First-principles data

When Fe3GaGe2 (space group P6/mmm) (wavelength: 413, thickness: 10) is calculated with r2SCAN, from the optical spectrum, the plasma energy of the free electrons is 2.57 eV.